WGeSi (space group Fmm2), Ni substituting for Si (site 2 of 3), 1 in 12 by SevenNet-l3i5 (machine-learned potential) => substitutional energy 0.9 eV
rhombohedral Zr6NO (space group R32), C_{O} center, 1 in 4 by DFT (PBEsol) (remark: doubtful: a label or description may not fit the structure that was computed) => substitutional energy 4.2 eV
cubic Cu7Zn (space group Fm-3m), Au_{Zn} center, 1 in 4 by BLYP (remark: doubtful: it includes the strain energy of another functional's geometry) => substitutional energy 0.1 eV
triclinic HfSn3Se8 (space group P-1), P_{Se} center (site 1 of 4), 1 in 16 by SevenNet-l3i5+D3(BJ) (machine-learned potential) => substitutional energy 1.6 eV
tetragonal TlCuS (space group P4/nmm), Zn_{Cu} center, 1 in 8 by PET-OMat-S (machine-learned potential) (remark: doubtful: it includes the strain energy of another functional's geometry) => substitutional energy 0.0 eV
orthorhombic SrCu2Al3 (space group Cmcm), Ga_{Al} center (7-fold site), 1 in 12 by hybrid DFT (HSE06) => substitutional energy -0.1 eV
monoclinic K2TlInO4 (space group P2/m), Zn_{In} center, 1 in 4 by r²SCAN+rVV10 => substitutional energy 3.0 eV
hexagonal Mn2Ni3Si (space group P6_3/mmc), Zn_{Si} center, 1 in 6 by MACE-MPA-0 (machine-learned potential) => substitutional energy 1.5 eV
Ag3Cu (space group P4/nmm), Cd substituting for Ag (site 3 of 3), 1 in 24 by r²SCAN+SOC (remark: doubtful: it includes the strain energy of another functional's geometry) => substitutional energy -0.2 eV
La4SnAsS2 (space group P2/m), P substituting for As, 1 in 4 by DFT (PBEsol) => substitutional energy 0.0 eV
hexagonal CaLaPt4In2 (space group P-6m2), Fe_{Pt} center (next to 3 Ca, 3 In, 1 La and 4 Pt), 1 in 16 by DFT (r2SCAN) (remark: doubtful) => substitutional energy 2.1 eV
tetragonal YRe4Si2 (space group P4_2/mnm), Pb_{Si} center, 1 in 8 by hybrid DFT (HSE06) => substitutional energy 4.2 eV
tetragonal Ca2Ni4PAs3 (space group P-4m2), Se_{P} center, 1 in 4 by r²SCAN+SOC (remark: doubtful: it includes the strain energy of another functional's geometry) => substitutional energy 0.3 eV
Heusler LiNi2Ge, Co_{Ni} center, 1 in 16 by r²SCAN+rVV10 => substitutional energy 0.5 eV
CaC2-type barium dioxide, Si_{O} center, 1 in 16 by MACE-MPA-0+D3(BJ) (machine-learned potential) => substitutional energy 3.2 eV
CrB-type NbB (space group Cmcm), Al substituting for B, 1 in 14 by PET-OMat-S (machine-learned potential) => substitutional energy 2.5 eV
tetragonal Y4AsSe3 (space group I4/mmm), Bi_{Y} center (next to 2 As and 4 Se), 1 in 16 by DFT (r2SCAN) => substitutional energy 4.3 eV
monoclinic HgZn2Te3 (space group Cc), In_{Zn} center (site 2 of 2), 1 in 12 by DFT (PBEsol) => substitutional energy 1.0 eV
tetragonal NbAgIn2 (space group P4/mmm), Cu_{Ag} center, 1 in 8 by DFT (r2SCAN) => substitutional energy 0.0 eV
monoclinic MgSn4Se5 (space group C2/m), As_{Se} center (site 2 of 3), 1 in 15 by DFT (r2SCAN) (remark: doubtful: the cells may differ in a second way, such as a distortion that only some of them made, so their differences needn't come from the stated change) => substitutional energy 0.9 eV
La3Ga4Cl (space group I4/mcm), S substituting for Cl, 1 in 4 by hybrid DFT (HSE06) => substitutional energy -0.9 eV
tetragonal SrAg2GaSn (space group I4mm), In_{Ag} center, 1 in 10 by DFT (PBEsol) => substitutional energy -0.2 eV
trigonal Cd5HgS3Se3 (space group P3m1), Al_{Cd} center (site 1 of 5), 1 in 15 by DFT (r2SCAN) (remark: doubtful) => substitutional energy 0.0 eV
monoclinic Cu3GaAl2Se6 (space group C2), S_{Se} center (site 4 of 6), 1 in 12 by DFT (LDA) (remark: doubtful: it includes the strain energy of another functional's geometry) => substitutional energy -0.6 eV
orthorhombic MnAl6, As_{Mn} center, 1 in 4 by hybrid DFT (HSE06) => substitutional energy 0.9 eV
triclinic GaPSe3Te (space group P1), Si_{Ga} center, 1 in 6 by DFT (PBEsol) => substitutional energy 1.1 eV
rhombohedral Cu3P2O8 (space group R3), Si_{P} center (site 2 of 2), 1 in 4 by hybrid DFT (HSE06) (remark: not the ground state; doubtful: it includes the strain energy of another functional's geometry) => substitutional energy 2.2 eV
tetragonal Ag3CuIn4Te8 (space group P-4), Bi_{Te} center (next to 1 Ag, 1 Cu and 2 In), 1 in 16 by rev-vdW-DF2 (remark: doubtful: it includes the strain energy of another functional's geometry) => substitutional energy 1.1 eV
Sr2SnO4 (space group P42/ncm), Hf substituting for Sn, 1 in 4 by MACE-MPA-0 (machine-learned potential) => substitutional energy -5.8 eV
hexagonal Hf5Si3 (space group P6_3/mcm), Bi_{Si} center, 1 in 12 by mBEEF (remark: doubtful: it includes the strain energy of another functional's geometry) => substitutional energy 1.9 eV
tetragonal LaRhGa5 (space group P4/mmm), Zn_{Ga} center (12-fold site), 1 in 20 by hybrid DFT (HSE06) => substitutional energy 0.3 eV
BaSr2Cu (space group R3m), Sc substituting for Sr (site 1 of 2), 1 in 14 by PET-MAD-S 1.6 (machine-learned potential) => substitutional energy 0.7 eV